First-principles data

Calculations on an In atom (bonded to 5 O; 2.39 Å from the defect) at an O vacancy (charge 0; the missing O was bonded to 2 In and 2 Ga; nearest metals Ga at 1.7 Å, In at 1.8 Å, In at 2.4 Å, Ga at 2.5 Å and In at 3.3 Å) in a-InGaZnO4 at a low density of 5.53 g/cm³ with r2SCAN meta-GGA (remark: such values missed their lab check, which had only other elements; a learned potential made the glass) yield a ¹¹⁵In NQCC (C_Q) of 304 MHz and an asymmetry parameter of the nuclear quadrupole interaction of 0.69.
With transition-state theory on RPBE//r2SCAN+rVV10, we obtain for the reaction O-H* + O-Zr(NMe2)3* → (O)2Zr(NMe2)2* + HNMe2 (later ligand exchange; following O-H* + Zr(NMe2)4 → O-Zr(NMe2)3* + HNMe2; the grafted Zr is bonded to one O and two OH of the surface) on OH-terminated α-Al2O3(0001) with a bridging-OH coverage of 15.3 per nm² (slab model with a 1.37 nm² lateral cell) (remark: r2SCAN+rVV10 missed its lab check on barriers; the products lie above the transition state) a log₁₀ of the first-order rate constant for barrier crossing at 100 °C, in s⁻¹ of 11.4, a log₁₀ of the first-order rate constant for barrier crossing at 200 °C, in s⁻¹ of 11.6, a log₁₀ of the first-order rate constant for barrier crossing at 300 °C, in s⁻¹ of 11.8 and a log₁₀ of the first-order rate constant for barrier crossing at 400 °C, in s⁻¹ of 11.9.
Calculations on the S–Te pair (neutral atoms, isolated) (lowest electronic state found, unrestricted calculation) with scalar-relativistic r2SCAN yield a ⟨S²⟩(R = 1.3 Å) of 2.01, a ⟨S²⟩(R = 1.4 Å) of 2.01, a ⟨S²⟩(R = 1.5 Å) of 2.01, a ⟨S²⟩(R = 1.6 Å) of 2.01, a ⟨S²⟩(R = 1.8 Å) of 2.01 and a ⟨S²⟩(R = 2 Å) of 2.01.
With r2SCAN+rVV10, we obtain for the reaction Mo(MeCp)(CO)2(NO) → O* + C8H7MoNO2* (Mo(MeCp)(CO)2(NO) = dicarbonyl(methylcyclopentadienyl)(nitrosyl)molybdenum) at a full inhibitor layer of acetylacetone (enol) (bound by Hacac → C5H7O2* + ½ H2; 3.4 per nm²), less one molecule per cell, on bare TiN(100) slab (1.78 nm² of surface per supercell) (remark: not checked against measurements) a reaction energy with the products still adsorbed, referenced to the separated reactants of -3.27 eV.
Calculations on F on O's site next to a vacancy of O in rutile SnO2 in P42/mnm (charge +1) with r2SCAN meta-GGA yield a Sn Bader charge averaged over 2 atoms located 1.6 Å from the center of the defect of 2.01 e, an O Bader charge averaged over 3 atoms located 2.6 Å from the center of the defect of -1.27 e, a Q_Sn (Bader, single atom at r = 3.5 Å from the defect centre) of 2.59 e, a Q_Sn (Bader, single atom at r = 3.6 Å from the defect centre) of 2.42 e, an O Bader charge averaged over 4 atoms located 3.9 Å from the center of the defect of -1.28 e and an O Bader charge averaged over 4 atoms located 4.0 Å from the center of the defect of -1.27 e.
Calculations on the gas-phase silylation PtCl2(CO)2 + SiH2Cl2 → Pt(SiHCl2)Cl(CO)2 + HCl with PW6B95-D3(BJ)//ωB97X-D3(BJ) (remark: not checked against measurements) yield a molar reaction enthalpy ΔrH at T = 298 K of -31.0 kJ mol⁻¹.
Calculations on the displacement of one H2O from [Cu(H2O)6]²⁺(aq) by CHO2⁻(aq) to form [Cu(CHO2)(H2O)5]⁺(aq) (ligand, in any protonation state: formate) with ωB97M-V/C-PCM//B3LYP-D4 with no outer waters (remark: the same calculation in ωB97M-V/SMD missed its lab check) yield a log K for binding at 25 °C of 13.6.
With DFT (PBEsol), we obtain for the band of the antisymmetric C-H stretch of CH3 bonded to Si (the lower in wavenumber of 2 such; 2 modes per cell) at the reacting site after the step SiMe3(NMe2) → SiMe3* + NMe2* on bare AlN(10-10) (computational cell 0.9 nm² in area) (remark: not checked against measurements; the product may have lower forms; rough, from few k-points) an infrared intensity per cell, sum of the two in-plane polarizations of 18 km/mol.
With optB88-vdW//rev-vdW-DF2, we obtain for CH3CH(CH2)CH3 ligand loss from Al(CH3CH(CH2)CH3)I* to give AlI* and CH3CH(CH2)CH3* on the Al-terminated (110) surface of Al3Ta (remark: the same calculation in rev-vdW-DF2 missed its lab check) an activation energy from the adsorbed reactant of 0.68 eV.
Calculations on a near-interface Fe_In defect in a-Al2O3/In2O3(001) (bixbyite) (3.7 Å inside the bixbyite In2O3 layer, measured from interface 1) with TASK (remark: one site in one model; the same calculation in HSE06 missed its lab check) yield an ε(+1/0) − E_VBM of bixbyite In2O3 of 0.08 eV.
With PBE0-D3(BJ)//ωB97X-D3(BJ), we obtain for the gas-phase electron-impact dissociative ionization NbCl5(AsH3) + e⁻ → AsH3⁺ + NbCl5 + 2e⁻ (remark: not checked against measurements) a minimum energy thermochemically required for the reaction at 0 K of 10.17 eV.
Calculations on H on O's site in monoclinic HfO2 in P21/c (threefold O site, charge +1, no free-carrier scattering, averaged over directions) with PBEsol (partly with r2SCAN force constants) + T-matrix and Boltzmann transport (remark: the same calculation in r2SCAN missed its lab check on dopants that give free carriers; the defect's scattering is probably a little low; the host's anharmonic force constants fit less well than usual) yield a critical defect concentration for a 10% drop in κL at room temperature of 1.4e+20 per cm³.
Calculations on an ordered monolayer of the alkene C14H12 (Si-H* + R-CH=CH2 → Si-CH2CH2R*, R = biphenyl-4-yl) on Si(100)-(2×1), with one H on each dimer atom (3.38 molecules per nm², 2 per cell) with BEEF-vdW on rev-vdW-DF2 geometries (remark: this kind of calculation missed its lab check; such changes were mostly too negative) yield a surface-dipole contribution to the work function change on coating (vacuum-level step, no band bending) of -0.56 eV.
With rev-vdW-DF2//r2SCAN+rVV10, we obtain for AlMe2Cl adsorbed on Si0.5Ge0.5(100)-(2×1), with one H on each dimer atom (coverage 0.82 × 10¹⁴ cm⁻², molecular state) (remark: not checked against measurements; one random arrangement of the alloy; counts from the monomer, though the vapour can be largely dimers) an energy of adsorption, negative when adsorption is favorable of -0.60 eV.
Calculations on a 5-layer stack of MoS2 in AbA BaB CbC BcB CbC stacking (stacking listed bottom to top, anions in uppercase) with rev-vdW-DF2 (remark: not checked against measurements) yield a ΔV (electrostatic potential averaged over atomic sites, layer 2 − layer 1, counted from the bottom) of 10.3 mV, a ΔV (electrostatic potential averaged over atomic sites, layer 3 − layer 2, counted from the bottom) of 62.1 mV, a ΔV (electrostatic potential averaged over atomic sites, layer 4 − layer 3, counted from the bottom) of -0.4 mV and a ΔV (electrostatic potential averaged over atomic sites, layer 5 − layer 4, counted from the bottom) of -8.7 mV.
Calculations on the As–Cs pair (neutral atoms, isolated) (lowest-energy state found, with respect to the isolated atoms) with scalar-relativistic LDA (remark: not checked against measurements) yield an interatomic potential at 0.3 Å of 10566.4 eV, an interatomic potential at 0.35 Å of 7176.5 eV, an interatomic potential at 0.4 Å of 4987.7 eV, an interatomic potential at 0.45 Å of 3509.1 eV, an interatomic potential at 0.5 Å of 2554.8 eV and an interatomic potential at 0.6 Å of 1456.7 eV.
With ωB97M-V//ωB97X-D3(BJ), we obtain for gaseous N(OH)⁻ (anion of: hydroxonitrogen) (remark: more diffuse functions might bind the anion more; the ion is at best metastable) a ground-state multiplicity of 2.
Calculations on gaseous PtI3⁺ (triplet, rearranged, cation of: platinum triiodide) with B2GP-PLYP-D3(BJ)//ωB97X-D3(BJ) (remark: the singlet is spin-contaminated, so the true gap is probably about twice this; a ground state's spin is unsure) yield a ΔE_elec(singlet − triplet) of 0.03 eV.
Calculations on gaseous RuMeF3 (name: trifluoro(methyl)ruthenium) with PBE0-D3(BJ)//ωB97X-D3(BJ) (remark: not checked against measurements; a ground state's spin is unsure; lacks the spin-orbit correction) yield an IP_ad (cation rearranges during geometry optimization) of 9.93 eV.
With harmonic transition-state theory on rev-vdW-DF2, we obtain for the surface reaction Al(N(CH3)2)Cl(ads) → AlCl(ads) + N(CH3)2(ads) on Al-terminated γ-TiAl(110) (remark: this method missed its lab check on barriers) a decadic logarithm of the forward rate coefficient in s⁻¹ at 200 °C of 4.0, a decadic logarithm of the forward rate coefficient in s⁻¹ at 300 °C of 5.6, a decadic logarithm of the forward rate coefficient in s⁻¹ at 400 °C of 6.8 and a lg(k_rev/s⁻¹) at 300 °C, site-normalised, unit coverages of 8.8.
Calculations on B on C's site next to a vacancy of C in 4H-SiC in P63mc (4H polytype, charge 0, spin 1/2, on the quasi-cubic site of C and the quasi-cubic site of C, about C1 symmetry, nucleus: Si with 2 C at 1.87 Å and 1 B at 1.92 Å, 3.23 Å from the atom with the most spin) with HSE06 hybrid DFT (remark: the isotropic part lacks core polarization) yield a ²⁹Si isotropic hf coupling (Axx + Ayy + Azz)/3 of -88.3 MHz and a ²⁹Si dipolar hyperfine coupling T (A∥ = a_iso + 2T) of -10.3 MHz.
Calculations on atomic fluorine adsorbed on molybdenum (110) with iodine preadsorbed at 6.2 atoms/nm² (slab area 1.12 × 10⁻¹⁴ cm² per cell) with rev-vdW-DF2 yield a d_min(F–Mo), adsorbate F to surface Mo of 2.10 angstrom.
Calculations on an adatom of F on free-standing monolayer 1T-SnS2 with HSE06 hybrid DFT yield a charge state with the lowest formation energy at midgap EF of 1 e, a highest accessible stable charge state q of 1 e and a lowest stable charge state of -1 e.
With RPBE//r2SCAN+rVV10, we obtain for the reaction OH* + EtSH → SEt* + H2O (surface group's replacement) on α-cristobalite SiO2(101) with 4.9 Q3 silanols (single Si-OH) per nm² (slab model with a 1.63 nm² lateral cell) (remark: not checked against measurements) a transition-state energy relative to the adsorbed state of 1.66 eV, a relative energy of the transition state (zero = separated reactants) of 1.62 eV and a backward barrier from the adsorbed products of 1.20 eV.